DFT results

Calculations on CuSc3S3Te2 in P-62m, hexagonal with GGA-PBE (remark: doubtful) yield an ε(0) of 10.2. Calculations on AuAgNa6O2 in Fm-3m, cubic with GGA-PBEsol (remark: doubtful) yield an ε(0) of 13.9. Calculations on K2AlInTe4 in I-42m with PBEsol+D3(BJ) yield an ε(0) of 11.2. Calculations on ordered Sn0.5Ge0.25Si0.25O2 in C2, monoclinic with GGA-PBEsol yield an ε(0) of 6.0. With GGA-PBE, we obtain for LiNaSe in F-43m, cubic an ε(0) of 8.6. Calculations on Zn3SiGe2N6 in C2/m, monoclinic with GGA-PBEsol (remark: doubtful) yield an ε(0) of 54.4. With GGA-PBEsol, we obtain for BaSeO3 in P21/m an ε(0) of 10.6. Calculations on Zn2CdCaO4 in Amm2, orthorhombic with GGA-PBEsol (remark: doubtful) yield an ε(0) of 9.8. Calculations on yttrium tantalate (YTaO4) in P2_1, monoclinic with GGA-PBEsol yield an ε(0) of 23.3. With GGA-PBE, we obtain for ScAlN2 in R-3m an ε(0) of 33.7. With GGA-PBE, we obtain for barium orthoplumbate (Ba2PbO4) in Pbam, orthorhombic an ε(0) of 20.0. Calculations on SrCa2F6 in I4/mmm with GGA-PBEsol yield an ε(0) of 7.8. Calculations on potassium chloride (KCl) with r²SCAN yield an ε(0) of 4.7. Experimentally, KCl (Fm-3m) has a static permittivity of 4.68 (NaCl structure). Calculations on gold(I) chloride (AuCl) in I4_1/amd, tetragonal with GGA-PBEsol yield an ε(0) of 6.0. With GGA-PBEsol, we obtain for ordered Sn1.5GeSi0.5N4 in Pm, monoclinic (remark: doubtful) an ε(0) of 15.0. Calculations on HfGeSi4N8 in Pm with GGA-PBEsol yield an ε(0) of 10.8.